DFT results

When an O atom (neighbours Ga at 1.87 Å (which has 4 O), In at 2.18 Å (6 O), In at 2.28 Å (6 O), In at 2.31 Å (6 O)) in In-Ga-Zn oxide (amorphous, 3:2:1 metal atomic ratio) (defect-free, quenched sample 5, 1 eV broadening, energy scale calibrated to ZnO's measured peak) is calculated with r2SCAN with a full core hole (remark: not checked against measurements; a learned potential made the glass), the peak cross-section of the O K-edge absorption (1st of 2 peaks) is 1.27 Mb and the peak cross-section of the O K-edge absorption (2nd of 2 peaks) is 0.85 Mb.
When an O atom (of a hydroxyl; neighbours In at 2.21 Å (which has 6 O), In at 2.22 Å (6 O), Ga at 2.23 Å (5 O); H at 0.965 Å; 0.96 Å from the defect) at interstitial H (charge +1; as a hydroxyl; nearest metals Ga at 2.6 Å, In at 2.7 Å, In at 2.7 Å, Ga at 3.0 Å and Zn at 3.4 Å) in InGaZnO4 (amorphous) (1 eV broadening, energy scale calibrated to ZnO's measured peak) is calculated with r2SCAN with a full core hole (remark: not checked against measurements; a learned potential made the glass; includes a lasting rearrangement of the glass), the peak cross-section of the O K-edge absorption (1st of 3 peaks) is 1.41 Mb, the peak cross-section of the O K-edge absorption (2nd of 3 peaks) is 1.11 Mb and the peak cross-section of the O K-edge absorption (3rd of 3 peaks) is 0.55 Mb.